First-principles data

| Formula | Functional | Remark | Result |
|---|---|---|---|
| Zn/CdTe(110) stack | r²SCAN with HSE06 band edges | this method failed a lab check: a barrier's change between two contacts on one III–V crystal; this method failed a lab check: a barrier's change between two nitrides or other such compounds on Si or Ge | n-type SBH 0.357 eV; p-type SBH 0.886 eV |
| GaN channel with an a-Ti0.9La0.1O1.95 dielectric | r²SCAN with hybrid band edges | a learned potential made the glass; this method failed a lab check: barrier for electrons | CBO (Ti0.9La0.1O1.95 relative to GaN) 0.713 eV |
| film of perovskite LaLuO3(100) on orthorhombic LaInO3(100) | r²SCAN+rVV10 | - | W_sep 2.84 J/m2; minimum distance across the interface d_min 2.17 Å; interfacial dipole shift -0.408 eV |
| film of monoclinic Nb2Se(100) on orthorhombic Rb2P3(001) | r²SCAN+rVV10 | - | minimum distance across the interface d_min 3.17 Å; interfacial dipole shift 2.56 eV |
| CoCu–a-ZrO2 interface | r2SCAN meta-GGA | a learned potential made the glass; this method failed a lab check: effective work function on HfO₂ | effective workfunction Φ_eff 4.22 eV |
| Fm-3m Cu(100) on Pnma CaTiO3(010) | r²SCAN+rVV10 | - | minimum distance across the interface d_min 2.04 Å; interfacial dipole shift 0.477 eV |
| film of cubic YMg(111) on trigonal SrZn2P2(0001) | r²SCAN+rVV10 | - | minimum distance across the interface d_min 2.61 Å; interfacial dipole shift -1.53 eV |
| film of rhombohedral AgScO2(01-12) on cubic Si(110) | r²SCAN+rVV10 | - | W_sep 2.05 J/m2; minimum distance across the interface d_min 1.67 Å; interfacial dipole shift -1.65 eV |
| film of fcc Au(111) on antifluorite Li2O(111) | r²SCAN+rVV10 | this method failed a lab check: work of separation | W_sep 0.661 J/m2 |
| spinel ZnGa2O4 | r2SCAN meta-GGA | - | formation energy per atom -2.01 eV/atom |
| Au(111) on CaO(001) (rock salt structure) | r²SCAN+rVV10 | this method failed a lab check: a work of adhesion's change between two substrates | W_sep 0.870 J/m2; min(W_sep, 2γ_metal) 0.867 J/m2; contact angle (CA) 107 ° |
| film of fcc Al(110) on hexagonal CaIn2P2(0001), coincidence cell 2 | r²SCAN+rVV10 | this method failed a lab check: work of separation | W_sep 1.52 J/m2 |
| film of SiC(110) (F-43m) on rhombohedral Sb2Te2Se(0001) | r²SCAN+rVV10 | - | W_sep 0.534 J/m2; minimum distance across the interface d_min 2.14 Å; interfacial dipole shift 0.912 eV |
| film of trigonal TiSe2(0001) on hexagonal AlN(10-10), coincidence cell 3 | r²SCAN+rVV10 | this method failed a lab check: work of separation | W_sep 0.619 J/m2 |
| film of CsCl-type NdHg(110) on C15 YPt2(110) | r²SCAN+rVV10 | - | W_sep 2.90 J/m2; minimum distance across the interface d_min 2.72 Å; contact potential across the interface -0.957 eV |
| P63/mmc MoTe2(0001) on Pa-3 MgSe2(110) | r²SCAN+rVV10 with HSE06 band edges | - | valence band offset of MoTe2 with respect to MgSe2 0.663 eV; conduction band offset of MoTe2 with respect to MgSe2 -0.793 eV |